r²SCAN run on (110)-oriented chalcopyrite magnesium silicon arsenide surface, As termination above MgSi finished: outward shift δz of outer As atoms with respect to mid-slab = 0.29 Å